First-principles data

PbZnGeSe4 [I-4, tetragonal] by PET-MAD-S 1.6+D3(BJ) (machine-learned potential) => E_f -0.43 eV atom⁻¹
barium titanium trisulfide [P63/mmc, hexagonal] by PBEsol => E_f -1.74 eV atom⁻¹